## monoclinic Br₆Na₃V (100) (C2, #5), 10.1 Å film
r²SCAN+D3(BJ) results
net magnetic moment μ: 0.20 μB per atom

## half-Heusler MnPtSn (F-43m)
DFT-HSE06 results
net magnetic moment μ: 1.44 μB per atom
measured: saturation moment per atom 1.17 μB (ground state)

## hexagonal Al₃Ge₂MnY₃ (P6̄2m, #189)
DFT-PBEsol results
remark: not the ground state
net magnetic moment μ: 0.18 μB per atom

## tetragonal EuGe₂Rh₂ (I4/mmm, #139)
HSEsol results
net magnetic moment μ: 1.41 μB per atom